Calculated properties

Compound  Case  Functional  Result
the transition state of the gas-phase protolysis Rh(acac)(cod) + (CH3)2NNH2 → Rh(CH3N(CH3)NH)(cod) + Hacac  singlet path; Hacac: acetylacetone (enol), acac: acetylacetonate, cod: 1,5-cyclooctadiene  ωB97X-D3(BJ)  breaking Rh–O bond length 2.14 Å; Rh-O Mayer bond order (breaking bond) 0.23; breaking H–N bond length 2.37 Å; H-N Mayer bond order (breaking bond) 0.00; interatomic distance R(Rh-N) of the incipient bond 2.01 Å; Mayer's bond order for the nascent rhodium-nitrogen bond 0.66
gas-phase reaction of (1,3-butadiene)(cyclopentadienyl)rhodium with CH₃CH₂OH to form Rh(CH₂CHCHCH₂)(CH₃CH₂O) and cyclopentadiene  -  ωB97X-D3(BJ)  newly formed Rh–O bond distance in product 1 1.88 Å; Mayer bond index for the Rh-O bond formed in the first product 0.71; net atomic charge of Rh in the first product by Hirshfeld partitioning 0.38 e; H-C distance (new bond, second product) 1.11 Å; Mayer bond index for the H-C bond formed in the second product 0.92
intermediate of the gas-phase ligand exchange Rh(hfac)(CO)2 + AlH(CH3)2 → RhH(CO)2 + Al(hfac)(CH3)2  singlet, with both the old and the new bonds; hfac: hexafluoroacetylacetonate  ωB97X-D3(BJ)  d(Rh–O) for the bond broken by the reaction 2.09 Å; Mayer bond order (MBO) of the Rh–O bond cleaved during the reaction 0.27; d(Al–H) for the bond broken by the reaction 1.88 Å; Mayer bond order (MBO) of the Al–H bond cleaved during the reaction 0.27; r_Rh–H (bond formed during the reaction) 1.63 Å; Mayer bond order of the Rh–H bond formed in the reaction 0.64
gas-phase protolysis Rh(EtCp)(cod) + HCOOH → Rh(HCOO)(cod) + EtCpH  EtCpH: 1-ethylcyclopentadiene, cod: 1,5-cyclooctadiene  ωB97X-D3(BJ)  newly formed Rh–O bond distance in product 1 2.14 Å; Mayer bond index for the Rh-O bond formed in the first product 0.78; net atomic charge of Rh in the first product by Hirshfeld partitioning 0.37 e; H-C distance (new bond, second product) 1.11 Å; Mayer bond index for the H-C bond formed in the second product 0.92